antipolar orthorhombic (Pbca) ZrO2 with La on 12.5% of the cation sites and compensating vacancies on 3.12% of the O sites, with the dopants filling adjacent cation planes in turn, normal to the polar phase's c axis, variable-cell relaxation to zero stress, Zr28La4O62 supercell / PBEsol (remark: not checked against measurements; the antipolar phase is strongly distorted) / shortest edge of the pseudocubic cell 5.110 Å / middle edge of the pseudocubic cell 5.177 Å / longest edge of the pseudocubic cell 5.238 Å
antipolar Pbca HfO2 co-doped with 6.25% Y and 3.12% Si on the cation sublattice and charge-compensated by 1.56% vacancies on the O sublattice, fully relaxed Hf29Y2SiO63 supercell, one special quasi-random structure / LDA (remark: not checked against measurements) / shortest edge of the pseudocubic cell 4.966 Å / middle edge of the pseudocubic cell 5.018 Å / longest edge of the pseudocubic cell 5.171 Å
monoclinic polymorph of HfO2 (P21/c) with 25% overall cation-site Zr occupancy built up by filling adjacent cation layers in turn parallel to the bc plane of the polar phase, variable-cell relaxation to zero stress, Hf24Zr8O64 supercell / r²SCAN+rVV10 / shortest edge of the pseudocubic cell 5.099 Å / middle edge of the pseudocubic cell 5.196 Å / longest edge of the pseudocubic cell 5.267 Å
non-polar orthorhombic (Pbcn) HfO2 with Ce on 9.38% of the cation sites, stress-free, one quasi-random Hf29Ce3O64 cell / r2SCAN / shortest edge of the pseudocubic cell 4.961 Å / middle edge of the pseudocubic cell 5.248 Å / longest edge of the pseudocubic cell 5.732 Å
antipolar orthorhombic (Pbca) Hf0.5Zr0.5O2 doped with 12.5 cat.% Bi, charge-compensated by oxygen vacancies on 3.12% of the O sites, fully relaxed Hf14Zr14Bi4O62 supercell, one special quasi-random structure / r²SCAN+rVV10 (remark: not checked against measurements) / shortest edge of the pseudocubic cell 5.065 Å / middle edge of the pseudocubic cell 5.139 Å / longest edge of the pseudocubic cell 5.278 Å
non-polar orthorhombic (Pbcn) HfO2 with Ce on 6.25% of the cation sites, with the dopants filling adjacent cation planes in turn, normal to the polar phase's c axis, variable-cell relaxation to zero stress, Hf30Ce2O64 supercell / r²SCAN+rVV10 / shortest edge of the pseudocubic cell 4.947 Å / middle edge of the pseudocubic cell 5.216 Å / longest edge of the pseudocubic cell 5.698 Å
t-phase HfO2 (P42/nmc) with 6.25% Ca (cation-site basis) and 3.12% compensating O vacancies (O-site basis), fully relaxed Hf30Ca2O62 supercell, one special quasi-random structure / PBEsol (remark: not checked against measurements; the tetragonal cell is distorted, and is tetragonal only on average) / shortest edge of the pseudocubic cell 5.087 Å / middle edge of the pseudocubic cell 5.088 Å / longest edge of the pseudocubic cell 5.127 Å
lanthanum- and fluorine-doped tetragonal ZrO2 (space group P42/nmc) with La on 12.5% of the cation sites and F on 6.25% of the anion sites, fully relaxed Zr28La4O60F4 supercell, one special quasi-random structure / PBEsol (remark: not checked against measurements; the tetragonal cell is distorted, and is tetragonal only on average) / shortest edge of the pseudocubic cell 5.166 Å / middle edge of the pseudocubic cell 5.168 Å / longest edge of the pseudocubic cell 5.231 Å